A Cd-on-Zn substitution (CdZn) (6-fold site) in ScZn$_{2}$ (space group P6$_{3}$/mmc) (1/24 substitution) was studied in optB88-vdW, where its density of states within about 0.4 eV of the Fermi level equals 0.893 states/eV per atom.
A Mg-on-Ti substitution (MgTi) in Ti$_{2}$NbTa$_{2}$C$_{5}$ (space group R$\bar{3}$m) (1/8 substitution) was studied in HSEsol, where its density of states within about 0.4 eV of the Fermi level equals 0.216 states/eV per atom.
Within r2SCAN-L, CaNi$_{4}$Sn$_{2}$ (space group I4/mcm) is found to have a density of states within about 0.4 eV of the Fermi level of 0.685 states/eV per atom.
Within GAM, a neutral Hf vacancy (VHf) in HfRhSi (space group Pnma) (24-atom supercell) is found to have a density of states within about 0.4 eV of the Fermi level of 0.643 states/eV per atom.
Within vdW-DF-cx, the neutral O interstitial (O$_{i}$) in La$_{2}$AgSi$_{3}$ (space group P$\bar{6}$m2) (24-atom supercell) is found to have a density of states within about 0.4 eV of the Fermi level of 0.506 states/eV per atom.
A neutral Ti vacancy (VTi) in Ti$_{2}$TaNbC$_{4}$ (space group I4/mmm) (32-atom supercell) was studied in GGA-PBEsol, where its density of states within about 0.4 eV of the Fermi level equals 0.291 states/eV per atom.
Within LDA, Cr substituting for Pt in fluorite-type PtSn2 (space group Fm-3m) (1 in 8) is found to have a density of states within about 0.4 eV of the Fermi level of 0.361 states/eV per atom, a net spin moment of the cell of 2.711 μB and a largest spin moment on one atom of 2.291 μB.
Within r2SCAN+SOC, Ta$_{10}$Ge$_{5}$Si (space group F222) is found to have a density of states within about 0.4 eV of the Fermi level of 0.356 states/eV per atom.